Relaxed structures from a DFT study of these cases:
- MoCl5 adsorbed on a full inhibitor layer of butylphosphonic acid (bound by BuPO3H2 → PC4H10O3* + H*; 2.8 per nm²) on wurtzite CoO(0001) with 5.7 bridging OH per nm² (a model of cobalt's native oxide)
- the reaction [C4H9O3P]H* + MoCl5 → [C4H9O3P]MoCl4* + HCl at a full inhibitor layer of butylphosphonic acid (bound by BuPO3H2 → PC4H10O3* + H*; 2.8 per nm²) on wurtzite CoO(0001) with 5.7 bridging OH per nm² (a model of cobalt's native oxide)
- the reaction MoCl5 → MoCl4* + Cl* at a full inhibitor layer of butylphosphonic acid (bound by BuPO3H2 → PC4H10O3* + H*; 2.8 per nm²) on wurtzite CoO(0001) with 5.7 bridging OH per nm² (a model of cobalt's native oxide)
- MoCl5 adsorbed on a full inhibitor layer of butylphosphonic acid (bound by BuPO3H2 → PC4H10O3* + H*; 2.8 per nm²), less one molecule per cell, on wurtzite CoO(0001) with 5.7 bridging OH per nm² (a model of cobalt's native oxide)
- the reaction MoCl5 → MoCl4* + Cl* at a full inhibitor layer of butylphosphonic acid (bound by BuPO3H2 → PC4H10O3* + H*; 2.8 per nm²), less one molecule per cell, on wurtzite CoO(0001) with 5.7 bridging OH per nm² (a model of cobalt's native oxide)
- the reaction [C4H9O3P]* + MoCl5 → Cl* + [C4H9O3P]MoCl4* at a full inhibitor layer of butylphosphonic acid (bound by BuPO3H2 → PC4H10O3* + H*; 2.8 per nm²), less one molecule per cell, on wurtzite CoO(0001) with 5.7 bridging OH per nm² (a model of cobalt's native oxide)

They can include metastable forms and reference structures, such as a clean host or a free molecule. Learned potentials proposed many of the starting structures, and made any amorphous part.

A slab (C16Cl5Co48H60MoO68P4, net moment 1 μB), relaxed in r2SCAN+rVV10 with the first 40 atoms held:
202
Lattice="12.7368 0 0 -6.3684 11.0304 0 0 0 30" pbc="T T F"
H 1.754 0.906 6
H 8.122 0.905 6.001
H 0.161 3.662 6
H 6.529 3.664 6.001
H -1.429 6.42 6.001
H 4.937 6.42 6
H -3.023 9.176 6.001
H 3.343 9.177 6.001
O 1.616 0.841 6.953
O 7.983 0.842 6.953
O 4.662 0.851 7.036
O 11.029 0.853 7.035
O 0.023 3.599 6.952
O 3.07 3.609 7.035
O 6.391 3.6 6.953
O 9.437 3.61 7.036
O -1.568 6.356 6.953
O 1.477 6.366 7.035
O 4.799 6.357 6.953
O 7.845 6.368 7.035
O -3.161 9.113 6.953
O -0.115 9.124 7.035
O 3.206 9.114 6.953
O 6.253 9.125 7.036
Co -0.131 1.685 7.573
Co 6.237 1.686 7.574
Co -1.722 4.443 7.574
Co 4.645 4.444 7.575
Co -3.314 7.199 7.574
Co 3.053 7.201 7.575
Co -4.906 9.958 7.574
Co 1.461 9.959 7.574
Co 3.227 1.888 7.74
Co 9.595 1.89 7.74
Co 1.635 4.645 7.739
Co 8.002 4.647 7.74
Co 0.044 7.403 7.741
Co 6.411 7.405 7.74
Co -1.549 10.16 7.74
Co 4.818 10.162 7.739
O -0.038 1.847 9.525
O 6.352 1.858 9.53
O -1.652 4.596 9.531
O 4.717 4.576 9.55
O -3.231 7.348 9.527
O 3.121 7.345 9.538
O -4.793 10.119 9.528
O 1.55 10.101 9.552
O 3.112 1.843 9.674
O 9.464 1.852 9.667
O 1.539 4.561 9.677
O 7.92 4.57 9.677
O -0.035 7.319 9.67
O 6.29 7.318 9.666
O -1.586 10.05 9.677
O 4.704 10.087 9.671
Co 4.753 0.917 10.164
Co 11.093 0.948 10.215
Co -1.66 6.415 10.237
Co -3.236 9.168 10.223
Co 6.349 9.194 10.216
Co 1.507 0.906 10.254
Co 7.891 0.896 10.279
Co -0.092 3.673 10.264
Co 6.299 3.675 10.271
Co 1.564 6.407 10.324
Co 4.671 6.4 10.25
Co 7.923 6.429 10.258
Co 0.016 9.145 10.343
Co 3.102 9.151 10.274
Co 3.14 3.688 10.353
Co 9.531 3.689 10.354
O 4.705 0.885 12.091
O 11.013 0.954 12.138
O 1.52 0.864 12.218
O 7.918 0.873 12.238
O -0.105 3.641 12.183
O 6.33 3.685 12.231
O 1.556 6.374 12.235
O 4.704 6.399 12.208
O 7.881 6.445 12.188
O -1.667 6.45 12.169
O 3.178 9.107 12.249
O -3.184 9.181 12.181
O 6.336 9.197 12.154
O 3.129 3.659 12.317
O 9.522 3.718 12.284
O 0.024 9.078 12.291
Co 6.295 1.812 12.741
Co -0.08 1.826 12.764
Co 3.134 1.781 12.83
Co -3.25 7.352 12.814
Co 6.3 7.355 12.811
Co -4.807 10.048 12.821
Co -1.574 10.094 12.78
Co 4.735 10.147 12.751
Co 4.733 4.594 12.903
Co 3.12 7.28 12.939
Co 1.602 10.06 12.88
Co 9.492 1.866 13.015
Co -1.646 4.647 13.018
Co 7.883 4.63 13.018
Co 1.514 4.53 13.098
Co -0.059 7.229 13.06
O -0.056 5.422 14.025
O 8.064 2.917 14.391
O 5.257 10.423 14.636
O -0.261 1.781 14.732
O 5.828 1.784 14.666
O 5.774 7.868 14.651
O -1.461 10.45 14.73
O 3.329 1.357 14.785
O -2.623 4.859 14.756
O 2.57 7 14.785
O -3.229 7.328 14.821
O -4.479 9.9 14.809
O 1.799 10.418 14.839
O 10 1.284 14.902
H 7.289 2.508 14.852
O 1.733 3.545 14.936
O 5.044 4.746 14.87
O 7.706 5.555 14.853
O -0.637 7.971 14.917
H 5.697 8.832 14.865
H 8.821 0.127 14.982
H 8.727 3.184 15.049
H -0.162 5.367 14.978
H -1.572 7.671 15.048
H -0.711 8.95 15.006
H 2.483 2.929 15.076
H 0.943 2.974 15.083
H -3.965 9.105 15.059
H -3.976 10.695 15.075
P 4.737 0.87 15.233
H 5.976 4.812 15.168
P 11.42 0.79 15.262
P 9.129 5.892 15.328
H 4.55 5.298 15.517
H 6.108 7.441 15.465
H 2.066 9.72 15.473
H 0.449 6.362 16.323
P 2.683 7.074 16.288
O 2.704 8.62 16.668
O 3.957 6.41 16.819
C 11.583 0.679 17.037
C 4.806 0.897 17.014
H -5.674 10.602 17.016
C 9.292 5.826 17.107
C 1.244 6.335 17.068
H 6.959 0.894 17.209
H 0.905 1.309 17.217
H 8.664 3.766 17.18
H 4.671 1.94 17.324
H 10.408 3.978 17.298
H 1.503 5.292 17.272
H -0.13 10.325 17.256
H 3.941 0.335 17.383
H -2.584 6.445 17.384
H 4.572 10.889 17.378
C 0.284 0.454 17.514
H 11.172 1.604 17.455
H 8.407 6.292 17.542
Cl 6.519 7.859 17.525
C 6.102 0.329 17.595
C 9.447 4.392 17.625
H 3.052 8.756 17.602
Cl 6.079 4.421 17.82
H 0.248 7.973 18.027
C 0.751 7.047 18.329
H -0.968 5.763 18.483
Mo 5.006 6.374 18.677
C 0.36 0.254 19.022
H 1.587 7.337 18.967
H -4.167 10.151 19.005
C 6.109 0.376 19.12
C 9.305 4.303 19.14
C -0.202 6.184 19.142
H 8.293 2.404 19.161
H 8.259 0.123 19.311
H 2.432 0.86 19.267
H 6.095 10.435 19.297
H 6.053 1.422 19.44
H 10.045 2.264 19.351
H 8.418 4.864 19.442
Cl 3.866 8.426 19.377
C 1.786 0.007 19.494
H -0.054 1.133 19.529
Cl 3.294 5.066 19.504
H 0.354 5.333 19.547
H 0.975 9.661 19.488
H -1.168 10.922 19.497
C 9.172 2.866 19.617
H -2.576 4.785 19.62
C 0.967 10.729 19.712
H -1.453 7.798 19.876
C -0.847 6.977 20.27
Cl 6.294 6.403 20.546
H -4.542 10.868 20.57
H 9.051 2.81 20.699
H 1.002 10.838 20.797
H -1.495 6.355 20.889
H -0.084 7.411 20.919

A slab (C16Co48H60O68P4), relaxed in r2SCAN+rVV10 with the first 40 atoms held:
196
Lattice="12.7368 0 0 -6.3684 11.0304 0 0 0 30" pbc="T T F"
H 1.754 0.906 6
H 8.122 0.905 6.001
H 0.161 3.662 6
H 6.529 3.664 6.001
H -1.429 6.42 6.001
H 4.937 6.42 6
H -3.023 9.176 6.001
H 3.343 9.177 6.001
O 1.616 0.841 6.953
O 7.983 0.842 6.953
O 4.662 0.851 7.036
O 11.029 0.853 7.035
O 0.023 3.599 6.952
O 3.07 3.609 7.035
O 6.391 3.6 6.953
O 9.437 3.61 7.036
O -1.568 6.356 6.953
O 1.477 6.366 7.035
O 4.799 6.357 6.953
O 7.845 6.368 7.035
O -3.161 9.113 6.953
O -0.115 9.124 7.035
O 3.206 9.114 6.953
O 6.253 9.125 7.036
Co -0.131 1.685 7.573
Co 6.237 1.686 7.574
Co -1.722 4.443 7.574
Co 4.645 4.444 7.575
Co -3.314 7.199 7.574
Co 3.053 7.201 7.575
Co -4.906 9.958 7.574
Co 1.461 9.959 7.574
Co 3.227 1.888 7.74
Co 9.595 1.89 7.74
Co 1.635 4.645 7.739
Co 8.002 4.647 7.74
Co 0.044 7.403 7.741
Co 6.411 7.405 7.74
Co -1.549 10.16 7.74
Co 4.818 10.162 7.739
O -0.039 1.86 9.522
O 6.333 1.871 9.524
O -1.627 4.601 9.528
O -3.26 7.326 9.539
O 3.126 7.336 9.542
O -4.812 10.132 9.531
O 1.542 10.109 9.541
O 4.727 4.588 9.555
O 9.489 1.833 9.668
O 3.113 1.871 9.68
O 1.566 4.573 9.686
O 7.938 4.572 9.684
O -0.023 7.305 9.675
O 6.328 7.31 9.69
O -1.628 10.064 9.669
O 4.715 10.07 9.663
Co 1.507 0.926 10.24
Co 4.741 0.926 10.171
Co 7.877 0.909 10.226
Co 11.121 0.92 10.203
Co -1.664 6.42 10.242
Co -3.263 9.152 10.205
Co 3.1 9.151 10.238
Co 6.348 9.185 10.236
Co -0.069 3.684 10.27
Co 6.31 3.688 10.269
Co 9.559 3.688 10.316
Co 4.687 6.412 10.256
Co -0.016 9.151 10.292
Co 3.158 3.711 10.384
Co 1.569 6.409 10.36
Co 7.933 6.402 10.362
O 4.686 0.896 12.102
O 11.083 0.873 12.135
O 1.533 0.909 12.211
O 7.893 0.921 12.194
O -0.052 3.645 12.19
O 6.382 3.685 12.222
O 4.692 6.417 12.23
O -1.673 6.453 12.166
O -0.045 9.109 12.239
O -3.231 9.15 12.163
O 3.151 9.154 12.2
O 6.317 9.212 12.188
O 9.593 3.622 12.255
O 1.579 6.387 12.294
O 7.852 6.357 12.322
O 3.166 3.717 12.364
Co 6.279 1.83 12.746
Co 1.538 10.092 12.726
Co -0.073 1.839 12.771
Co 3.138 1.836 12.821
Co 9.527 1.794 12.832
Co 6.284 7.367 12.812
Co -4.802 10.09 12.759
Co -1.641 10.089 12.761
Co 4.716 10.097 12.834
Co 4.813 4.608 12.931
Co -3.244 7.319 12.851
Co 3.123 7.327 12.931
Co -1.623 4.63 13.022
Co -0.072 7.263 13.032
Co 8.006 4.492 13.072
Co 1.507 4.564 13.125
O -0.105 5.436 14.101
O 9.57 5.233 14.376
O 5.779 1.741 14.664
O -0.48 1.786 14.72
O 6.108 7.876 14.746
O -1.575 10.437 14.726
O 3.262 1.387 14.811
O 9.736 1.415 14.833
O 7.783 3.328 14.785
O 2.762 7.822 14.802
O -4.584 10.011 14.794
O 1.661 10.218 14.75
O 4.908 10.45 14.803
O 1.629 3.518 14.941
O 5.31 4.817 14.857
O -3.218 7.668 14.867
O -0.54 8.02 14.93
H 6.337 8.798 14.938
H 2.167 9.381 14.93
H 6.99 2.764 14.956
H -1.512 7.87 15.03
H -0.49 8.995 14.99
H -3.971 9.258 14.989
H -4.118 10.845 15.018
H 2.238 10.98 14.968
H 8.569 2.823 15.06
H 2.353 2.874 15.088
H 0.808 2.999 15.071
H 6.215 5.051 15.148
H -0.062 5.558 15.052
P 4.663 0.853 15.217
P 11.134 0.89 15.26
H 6.725 7.265 15.282
P 9.12 6.262 15.433
H 4.7 5.373 15.467
O 7.646 6.174 15.756
H 4.395 9.211 16.073
P 3.164 7.438 16.241
O 3.867 6.136 16.408
H -1.604 5.959 16.682
H 1.014 6.699 16.83
O 3.982 8.695 16.799
C -2.668 5.994 16.941
C 4.785 0.861 17.005
C 11.254 0.915 17.048
H 9.746 3.862 17.029
H 0.093 10.532 17.02
H 0.673 0.971 17.095
H 1.181 8.419 17.116
H 6.91 1.187 17.151
H 6.369 10.384 17.201
C 1.682 7.456 17.254
H 4.02 0.179 17.391
H 4.531 1.868 17.353
H 11.11 1.953 17.365
H 10.428 0.325 17.459
C -0.137 0.384 17.546
C 6.175 0.448 17.491
H -2.808 6.876 17.577
C 9.641 4.732 17.689
H 8.576 4.808 17.925
H -1.244 4.326 18.714
C 1.93 7.172 18.732
H 2.408 6.193 18.835
C 6.262 0.304 19.005
C -2.296 4.507 18.968
H 1.662 10.077 18.968
C -0.012 0.427 19.063
H -0.071 6.49 19.098
H 2.636 7.904 19.139
H 2.149 0.56 19.151
H 8.368 0.758 19.206
H 9.925 2.417 19.245
H -4.841 9.938 19.188
H -0.81 10.561 19.333
H -0.174 1.454 19.412
H 0.171 8.193 19.426
H 5.937 1.237 19.48
C 0.635 7.206 19.535
H 5.557 10.851 19.504
C -5.023 10.958 19.538
C 1.305 10.985 19.459
H -2.309 5.427 19.564
C 9.901 3.354 19.804
H 8.864 3.537 20.094
H 1.358 10.827 20.538
H -4.949 10.956 20.626
H 10.485 3.209 20.715
C 0.841 6.891 21.009
H 1.267 5.894 21.139
H 1.529 7.606 21.468
H -0.098 6.929 21.565

A slab (C16Co48H60O68P4), relaxed in r2SCAN+rVV10 with the first 40 atoms held:
196
Lattice="12.7368 0 0 -6.3684 11.0304 0 0 0 30" pbc="T T F"
H 1.754 0.906 6
H 8.122 0.905 6.001
H 0.161 3.662 6
H 6.529 3.664 6.001
H -1.429 6.42 6.001
H 4.937 6.42 6
H -3.023 9.176 6.001
H 3.343 9.177 6.001
O 1.616 0.841 6.953
O 7.983 0.842 6.953
O 4.662 0.851 7.036
O 11.029 0.853 7.035
O 0.023 3.599 6.952
O 3.07 3.609 7.035
O 6.391 3.6 6.953
O 9.437 3.61 7.036
O -1.568 6.356 6.953
O 1.477 6.366 7.035
O 4.799 6.357 6.953
O 7.845 6.368 7.035
O -3.161 9.113 6.953
O -0.115 9.124 7.035
O 3.206 9.114 6.953
O 6.253 9.125 7.036
Co -0.131 1.685 7.573
Co 6.237 1.686 7.574
Co -1.722 4.443 7.574
Co 4.645 4.444 7.575
Co -3.314 7.199 7.574
Co 3.053 7.201 7.575
Co -4.906 9.958 7.574
Co 1.461 9.959 7.574
Co 3.227 1.888 7.74
Co 9.595 1.89 7.74
Co 1.635 4.645 7.739
Co 8.002 4.647 7.74
Co 0.044 7.403 7.741
Co 6.411 7.405 7.74
Co -1.549 10.16 7.74
Co 4.818 10.162 7.739
O -0.009 1.836 9.511
O 6.365 1.854 9.541
O -1.646 4.588 9.526
O -3.195 7.335 9.523
O 3.143 7.35 9.545
O -4.817 10.112 9.525
O 4.725 4.573 9.567
O 1.557 10.127 9.556
O 3.174 1.848 9.684
O 9.49 1.845 9.683
O 7.892 4.545 9.679
O 1.519 4.563 9.678
O -0.083 7.342 9.676
O 6.271 7.327 9.664
O -1.632 10.112 9.672
O 4.681 10.06 9.658
Co 1.55 0.914 10.208
Co 11.13 0.913 10.173
Co 1.545 6.434 10.238
Co 7.923 6.428 10.181
Co -3.245 9.162 10.186
Co 6.322 9.195 10.226
Co 4.798 0.945 10.284
Co 7.891 0.915 10.316
Co -0.11 3.646 10.267
Co 6.288 3.646 10.324
Co 3.134 3.696 10.337
Co 9.534 3.708 10.345
Co -1.661 6.37 10.301
Co 4.68 6.392 10.286
Co -0.02 9.201 10.278
Co 3.087 9.155 10.293
O 11.176 0.852 12.097
O 7.887 6.471 12.105
O -3.197 9.14 12.138
O 1.666 0.884 12.161
O 4.849 0.956 12.218
O -0.14 3.518 12.18
O -1.629 6.295 12.248
O 1.513 6.467 12.176
O -0.055 9.205 12.238
O 6.304 9.215 12.169
O 7.985 0.908 12.289
O 6.312 3.628 12.304
O 3.037 3.724 12.312
O 9.541 3.757 12.278
O 4.736 6.377 12.262
O 3.154 9.125 12.276
Co 9.635 1.869 12.713
Co -3.205 7.299 12.742
Co -4.786 10.068 12.696
Co 0.045 1.736 12.811
Co 3.219 1.857 12.822
Co 1.381 4.627 12.824
Co -0.103 7.33 12.808
Co 6.342 7.365 12.805
Co -1.661 10.127 12.814
Co 1.573 10.09 12.841
Co 4.721 4.547 12.92
Co 7.906 4.651 12.858
Co 3.132 7.281 12.897
Co 4.734 10.107 12.874
Co 6.413 1.843 13.14
Co -1.575 4.508 13.298
O 0.209 4.883 14.348
O 10.407 2.035 14.555
O 7.848 2.809 14.59
O 7.723 5.437 14.719
O -3.285 7.33 14.712
O 6.101 8.003 14.663
O 0.062 1.238 14.765
O 3.426 1.559 14.77
H 8.784 2.642 14.827
H 0.231 5.71 14.847
O 2.617 7.093 14.762
O -0.583 7.664 14.787
O -4.817 10.033 14.752
O -2.146 10.191 14.78
O 4.538 10.588 14.819
O 5.924 1.007 14.916
O 4.548 4.449 14.908
H -1.57 7.646 14.908
O 1.148 9.978 14.858
H 7.628 3.688 14.967
O -2.56 4.926 15.022
H -0.27 8.553 15.024
H 6.765 8.641 14.983
H -3.845 10.008 14.956
H -5.191 10.924 14.966
H 0.672 10.823 15.098
P 11.336 1 15.2
H 3.645 4.166 15.222
P 4.495 0.595 15.3
P 9.074 5.936 15.287
H 1.342 4.019 15.388
H 4.735 5.273 15.423
H 5.687 7.469 15.404
H 1.876 9.783 15.481
H 2.253 2.765 15.606
H 3.912 9.486 15.784
O 2.144 3.696 15.863
P 3.255 7.36 16.119
O 4.627 6.751 16.312
O 3.291 8.943 16.363
H 9.146 1.856 16.923
C 11.197 1.193 16.979
C 4.374 0.584 17.091
C 8.839 6.183 17.051
H 8.101 6.985 17.149
H 9.331 0.138 17.234
H -1.099 2.169 17.211
H 1.97 5.725 17.174
H 3.923 2.686 17.275
H 1.172 7.294 17.254
H 3.377 0.211 17.352
H 5.622 2.303 17.441
H 7.424 4.598 17.383
C 2.133 6.787 17.389
H 11.816 0.431 17.463
C 9.749 1.122 17.467
H -2.954 6.558 17.461
H -1.273 10.881 17.468
H 9.106 4.128 17.62
C 4.616 1.96 17.709
C 8.383 4.932 17.798
C 2.672 6.965 18.807
H 7.53 1.991 18.854
H 3.677 6.532 18.863
C 9.602 1.371 18.963
H 2.784 8.031 19.032
H 6.24 6.019 19.125
H 7.746 0.275 19.195
C 4.449 1.96 19.224
H 9.999 2.362 19.209
C 8.226 5.161 19.301
C 8.147 1.272 19.4
H 3.991 4.07 19.385
H 7.508 7.217 19.354
H 10.21 0.647 19.516
H 3.44 1.613 19.472
H 5.695 3.689 19.612
H 1.657 5.249 19.601
C 7.181 6.217 19.645
H 5.143 1.239 19.671
H 9.195 5.445 19.727
C 4.68 3.341 19.819
H 7.954 4.211 19.773
H 0.78 6.751 19.813
C 1.781 6.308 19.855
H 8.025 1.47 20.467
H 6.978 6.239 20.717
H 4.539 3.347 20.902
H 3.341 5.98 21.32
C 2.351 6.438 21.26
H 2.456 7.487 21.546
H 1.713 5.952 22.001

A slab (C16Cl5Co48H60MoO68P4, net moment 1 μB), relaxed in r2SCAN+rVV10 with the first 40 atoms held:
202
Lattice="12.7368 0 0 -6.3684 11.0304 0 0 0 30" pbc="T T F"
H 1.754 0.906 6
H 8.122 0.905 6.001
H 0.161 3.662 6
H 6.529 3.664 6.001
H -1.429 6.42 6.001
H 4.937 6.42 6
H -3.023 9.176 6.001
H 3.343 9.177 6.001
O 1.616 0.841 6.953
O 7.983 0.842 6.953
O 4.662 0.851 7.036
O 11.029 0.853 7.035
O 0.023 3.599 6.952
O 3.07 3.609 7.035
O 6.391 3.6 6.953
O 9.437 3.61 7.036
O -1.568 6.356 6.953
O 1.477 6.366 7.035
O 4.799 6.357 6.953
O 7.845 6.368 7.035
O -3.161 9.113 6.953
O -0.115 9.124 7.035
O 3.206 9.114 6.953
O 6.253 9.125 7.036
Co -0.131 1.685 7.573
Co 6.237 1.686 7.574
Co -1.722 4.443 7.574
Co 4.645 4.444 7.575
Co -3.314 7.199 7.574
Co 3.053 7.201 7.575
Co -4.906 9.958 7.574
Co 1.461 9.959 7.574
Co 3.227 1.888 7.74
Co 9.595 1.89 7.74
Co 1.635 4.645 7.739
Co 8.002 4.647 7.74
Co 0.044 7.403 7.741
Co 6.411 7.405 7.74
Co -1.549 10.16 7.74
Co 4.818 10.162 7.739
O 6.32 1.85 9.536
O -0.073 1.87 9.527
O -1.645 4.544 9.538
O -3.185 7.369 9.515
O -4.793 10.093 9.521
O 1.58 10.106 9.543
O 4.729 4.608 9.55
O 3.158 7.365 9.554
O 3.092 1.846 9.662
O 9.441 1.782 9.672
O 7.912 4.548 9.673
O 1.504 4.598 9.687
O -0.006 7.32 9.682
O 6.295 7.33 9.673
O -1.627 10.106 9.672
O 4.719 10.1 9.677
Co 1.476 0.9 10.187
Co 4.724 0.951 10.239
Co -1.64 6.379 10.177
Co 7.952 6.434 10.166
Co -0.002 9.197 10.248
Co 6.347 9.204 10.241
Co 7.838 0.882 10.318
Co 11.091 0.942 10.274
Co 9.518 3.626 10.302
Co -0.084 3.654 10.321
Co 3.131 3.705 10.274
Co 6.284 3.657 10.271
Co 1.612 6.439 10.34
Co 4.689 6.418 10.305
Co -3.233 9.178 10.254
Co 3.122 9.176 10.315
O 1.464 0.797 12.111
O -1.574 6.313 12.121
O 7.99 6.462 12.099
O 4.634 0.978 12.169
O 11.082 0.991 12.198
O 9.472 3.597 12.243
O 3.083 3.688 12.217
O 6.321 3.689 12.238
O -3.15 9.15 12.209
O -0.049 9.176 12.195
O 6.347 9.203 12.188
O 7.747 0.831 12.263
O -0.031 3.644 12.298
O 4.768 6.424 12.284
O 1.662 6.478 12.306
O 3.204 9.176 12.284
Co -0.031 7.318 12.721
Co 6.406 7.36 12.75
Co 3.009 1.819 12.802
Co 4.706 4.565 12.845
Co 7.915 4.649 12.79
Co -3.116 7.303 12.755
Co -4.77 10.044 12.835
Co -1.59 10.182 12.814
Co -1.666 4.512 12.894
Co 1.558 10.059 12.925
Co 4.791 10.166 12.855
Co -0.02 1.784 12.971
Co 9.385 1.767 12.973
Co 6.203 1.876 13.007
Co 1.524 4.612 12.952
Co 3.245 7.379 13.066
O 9.567 0.312 14.474
O 7.892 2.408 14.452
O 5.12 1.855 14.74
Cl 1.741 2.124 14.727
O 8.203 4.981 14.738
O -3.075 7.06 14.724
O -0.347 7.312 14.748
O 6.891 7.629 14.663
O 5.559 10.594 14.745
O 11.358 2.016 14.763
O 4.344 4.332 14.765
O -1.996 4.774 14.808
O 1.293 9.317 14.811
O -4.287 9.971 14.793
O -1.673 10.383 14.779
H 7.946 3.295 14.881
O 1.473 5.243 14.875
H -1.311 7.372 14.943
H 7.847 7.63 14.859
H -3.315 10.141 14.937
H 4.6 3.424 15.05
O 3.45 7.799 15.005
H 0.115 8.15 15.01
H 7.638 1.704 15.107
H 2.151 8.94 15.115
P 10.857 0.548 15.239
P -3.211 5.593 15.249
H 0.712 5.773 15.177
H 6.435 6.959 15.259
H 1.019 10.172 15.346
H -4.775 10.65 15.283
H 4.736 5.036 15.371
H -1.124 2.663 15.47
P 5.308 0.559 15.557
H 1.731 4.614 15.569
O 6.804 0.363 15.803
H 5.518 9.229 15.883
O 5.241 6.301 16.04
P 4.295 7.467 16.253
O 5.121 8.757 16.648
O -0.517 3.4 16.838
C 10.667 0.599 17.016
H 3.425 0.991 16.955
C 9.431 5.723 17.029
C 4.44 0.617 17.122
H 2.77 10.086 17.05
H 8.812 6.605 17.229
H 10.722 1.645 17.322
H 7.876 4.252 17.281
H 11.548 0.114 17.439
H 8.544 0.656 17.398
H -2.302 5.945 17.406
H -2.024 10.598 17.427
H 2.605 6.4 17.53
H 9.498 3.645 17.627
C 3.015 11.012 17.577
C 8.837 4.513 17.742
C 3.315 7.207 17.717
Cl 2.582 3.832 17.759
H 2.735 8.112 17.918
H 5.023 2.482 18.047
H 6.197 1.188 18.243
C 5.126 1.409 18.238
Mo 0.33 3.432 18.283
Cl 0.983 1.188 18.526
H 4.768 5.939 18.673
Cl 0.172 5.71 18.83
C 4.225 6.861 18.905
H 4.982 7.644 19.023
C 3.16 10.727 19.068
C 8.621 4.796 19.223
H 1.402 9.448 19.213
H 3.917 9.946 19.206
H 7.977 5.678 19.32
H 3.423 1.174 19.514
H 7.017 3.379 19.484
H 9.925 0.587 19.567
C 4.506 1.058 19.589
H 7.483 0.098 19.658
H 9.579 5.049 19.685
C 1.843 10.316 19.711
H -1.681 11.025 19.787
H 8.614 2.727 19.863
C 7.982 3.617 19.933
Cl -1.14 3.027 20.022
H 2.74 5.88 20.102
C 3.468 6.687 20.214
H 2.89 7.592 20.427
H 4.841 2.955 20.579
C 5.022 1.891 20.751
H 1.977 10.06 20.763
H 6.095 1.757 20.903
H 7.814 3.822 20.992
H 4.997 5.484 21.17
C 4.413 6.386 21.369
H 5.118 7.206 21.526
H 4.518 1.616 21.679
H 3.868 6.23 22.301
